DFT results

Calculations on Li single atom on free-standing 1L 1H-MoS2 with an opposite-face S divacancy at minimum separation, at 6% biaxial tensile strain (where the adatom comes to rest) with r²SCAN+rVV10 (remark: this method missed its lab check) yield a vertical distance from the sheet midplane of 2.47 Å.

Calculations on single Ca atom on free-standing monolayer 1H-WSe2 with a V_WSe6 vacancy complex (one W and its six Se neighbours missing) (where the adatom comes to rest) with r²SCAN+rVV10 (remark: this method missed its lab check) yield a vertical distance from the sheet midplane of 1.40 Å.

Calculations on single Hf atom on free-standing monolayer 1H-MoSe2 with a V_MoSe6 vacancy complex (one Mo and its six Se neighbours missing) (at the lowest-energy site) with r²SCAN+rVV10 yield a vertical distance from the sheet midplane of 0.00 Å, a net atomic charge of Hf from Bader analysis of 1.73 e, a Hirshfeld moment on Hf of 0.01 μB, a total spin moment M_tot of 2 μB, a minimum Hf–Se distance of 2.61 Å and a minimum Hf–Mo distance of 2.94 Å.

Calculations on a single Mn atom on unsupported pristine monolayer hexagonal BN at 2% equibiaxial tensile strain (where the adatom comes to rest) with r²SCAN+rVV10 (remark: this method missed its lab check) yield a vertical distance from the sheet midplane of 3.44 Å.

With r²SCAN+rVV10, we obtain for single Sr atom on free-standing monolayer 1H-MoSe2 with a V_MoSe6 vacancy complex (one Mo and its six Se neighbours missing) (transition state for permeation through the layer) a vertical distance from the sheet midplane of 0.00 Å, a net atomic charge of Sr from Bader analysis of 1.41 e, a Hirshfeld moment on Sr of 0.00 μB, a total spin moment M_tot of 0.0 μB, a minimum Sr–Mo distance of 3.31 Å and a ΔE_def(sheet) of 0.79 eV.

Calculations on one Pb atom on free-standing monolayer 1H-MoS2 with two neighbouring empty S columns (where it lands) with r²SCAN+rVV10 (remark: this method missed its lab check) yield a vertical distance from the sheet midplane of 2.48 Å.

Calculations on one Se atom on free-standing graphene with a V6 pore whose 6 edge carbons are each capped by one H (at the penetration transition state) with r²SCAN+rVV10 yield a distance d from the membrane midplane of 0.75 Å, a net atomic charge of Se from Bader analysis of -0.11 e, a magnetic moment of Se inside the projector-augmented-wave sphere of 0.00 μB, a d_min(guest Se–sheet C) of 1.98 Å, a largest sheet-atom displacement of 1.79 Å and an energy cost of deforming the sheet of 3.05 eV.

Calculations on single Cd atom on Se-deficient freestanding monolayer 1T-HfSe2, with a closest pair of Se atoms removed from the top and bottom surfaces (where the adatom comes to rest) with r²SCAN+rVV10 (remark: this method missed its lab check) yield a vertical distance from the sheet midplane of 1.78 Å.

Calculations on one H atom on free-standing monolayer h-BN with a four-atom hole (one N and its three neighbours) whose 6 rim atoms each carry one H (at its landing spot on the sheet) with r²SCAN+rVV10 yield a distance d from the membrane midplane of 1.94 Å, a net atomic charge of H from Bader analysis of -0.01 e, a magnetic moment of H inside the projector-augmented-wave sphere of 0.37 μB, a shortest distance from the guest H to the sheet's H of 2.15 Å, a d_min(guest H–sheet B) of 2.76 Å and a d_min(guest H–sheet N) of 2.77 Å.

With r²SCAN+rVV10, we obtain for one V atom on free-standing monolayer 1H-MoS2 with three empty S columns about one ring (where it lands) (remark: this method missed its lab check) a vertical distance from the sheet midplane of 1.43 Å.

Calculations on one Si atom on free-standing monolayer 1H-MoS2 with a double S vacancy spanning both faces at minimum separation (at its landing spot on the sheet) with r²SCAN+rVV10 (remark: bonds of the sheet break open) yield a distance d from the membrane midplane of 1.30 Å, a net atomic charge of Si from Bader analysis of 0.32 e, a magnetic moment of Si inside the projector-augmented-wave sphere of 0.00 μB, a d_min(guest Si–sheet Mo) of 2.33 Å, a largest sheet-atom displacement of 0.32 Å and a net spin magnetic moment μs of 0.00 μB.

With r²SCAN+rVV10, we obtain for one Ne atom on free-standing graphene with a divacancy whose 4 rim atoms are replaced by N (at the transition state for passing through) a distance d from the membrane midplane of 0.00 Å, a distance to the defect center projected onto the sheet plane of 0.00 Å, a net atomic charge of Ne from Bader analysis of -0.04 e, a d_min(guest Ne–sheet N) of 2.12 Å, a hole enlargement (displacement away from the guest in the sheet plane, averaged over the nearest atoms) of 0.11 Å and a largest sheet-atom displacement of 0.49 Å.

With r²SCAN+rVV10, we obtain for a single In atom on unsupported pristine single-layer graphene at 6% equibiaxial tensile strain (where the adatom comes to rest) (remark: this method missed its lab check) a vertical distance from the sheet midplane of 2.38 Å.

With r²SCAN+rVV10, we obtain for one F atom on free-standing monolayer 1H-WSe2 with a double Se vacancy spanning both faces at minimum separation (at its landing spot on the sheet) a distance d from the membrane midplane of 1.37 Å, a net atomic charge of F from Bader analysis of -0.71 e, a magnetic moment of F inside the projector-augmented-wave sphere of 0.00 μB, a d_min(guest F–sheet W) of 2.19 Å, a largest sheet-atom displacement of 0.17 Å and a net spin magnetic moment μs of 1 μB.

With r²SCAN+rVV10, we obtain for one Kr atom on free-standing monolayer h-BN with a 13-atom hole (the three rings about one B) whose 9 rim atoms each carry one H (in the physisorbed state) a distance d from the membrane midplane of 1.13 Å, a distance to the defect center projected onto the sheet plane of 0.14 Å, a net atomic charge of Kr from Bader analysis of 0.01 e, a d_min(guest Kr–sheet H) of 3.12 Å, a largest sheet-atom displacement of 0.09 Å and a net spin magnetic moment μs of 0.00 μB.

Calculations on Sn adatom on suspended single-layer 1H-MoS2 with a single Re_Mo substitution (where the adatom comes to rest) with r²SCAN+rVV10 (remark: this method missed its lab check) yield a vertical distance from the sheet midplane of 4.03 Å.